| crystal | system | theory | remark | thermodynamically stable charge state for EF at the Si0.75Ge0.25 valence band maximum [e] | stable defect charge state at EF = EC of Si0.75Ge0.25 [e] |
|---|---|---|---|---|---|
| N on Si's site near the interface of pseudomorphic Si0.75Ge0.25 on Si(001) | 0.3 Å into the Si0.75Ge0.25 from interface 1 | HSE06 hybrid DFT | one site in one model; shallow levels aren't counted | 1 | -1 |
| silicon vacancy near the interface of HfO2/SiO2 on Si0.75Ge0.25(001) coherently strained to Si | 4.5 Å into the Si0.75Ge0.25 from interface 4, the lower (001) face of Si0.75Ge0.25 against SiO2, at a site bonded to 1 Ge + 3 Si | TASK | one site in one model; shallow levels aren't counted; includes a wider rearrangement of the stack | 0.00 | -2 |
| a regular Si-Si bond with added Cl near the interface of SiO2 on Si0.75Ge0.25(001) strained to Si | 1.6 Å into the Si0.75Ge0.25 from interface 1 | HISS | one site in one model; shallow levels aren't counted; the passivant doesn't stay bonded at the defect; the defect moves or rebonds away from this site; its depth differs with its charge | 1 | -1 |